Calculated properties

1. ZrGeSi2O8 in C2/m, (001) biaxial strain, ε = +1.6%: r²SCAN calculated Eg^dir 3.515 eV
2. Cu2GaAlO4 in P-3m1: AM05 V/N 11 Å3/atom
3. TaNbSe5 in Amm2: GGA-PBE electronic DOS in a window of about ±0.2 eV centered on the Fermi energy 0.585 states/eV per atom
4. CoAgCuPd in P3m1, +2.4% biaxial strain in the (0001) plane, other dimensions held: GGA-PBEsol magnetization M 0.5 μB per atom
5. CdZn2Se3 in P3m1, P3m1 atomic arrangement with 17% mixed pairs: GGA-PBEsol (remark: doubtful: it includes the strain energy of another functional's geometry) formation energy per atom -0.6 eV atom⁻¹
6. InGaAl2O6 in R3, uniaxial [0001] strain of +0.8%: HSE06@PBE calculated bandgap 4.6 eV
7. SnGeC2 in Cm, +1% biaxial strain in the (001) plane, other dimensions held: GGA-PBEsol calculated Eg^dir 1.802 eV
8. V2HfSi in Fm-3m, +3% uniaxial strain along [001], other dimensions held: GGA-PBEsol (remark: doubtful) electronic DOS in a window of about ±0.2 eV centered on the Fermi energy 1.026 states/eV per atom, mean magnitude of the group velocity on the Fermi surface 1.875 10⁵ m/s, elastic strain energy 7.148 meV atom⁻¹, longitudinal stress in uniaxial tension (+) or compression (−) 5.209 GPa
9. Na2TaNbO6 in R3: MACE-MPA-0 (machine-learned potential) formation energy per atom -2.7 eV atom⁻¹
10. MoReP2 in P-3m1: SevenNet-l3i5 (machine-learned potential) formation energy per atom -0.4 eV atom⁻¹
11. VMn in Pm-3m, (001) biaxial strain, ε = -3%: GGA-PBEsol DOS at EF 0.340 states/eV per atom, mean magnitude of the group velocity on the Fermi surface 5.448 10⁵ m/s, elastic strain energy 41.44 meV atom⁻¹, average in-plane normal stress (+ tensile, − compressive) -19.62 GPa
12. Sb2Se2Te, sheet, +3% in-plane biaxial strain: HSE06@PBE EA 4.9 eV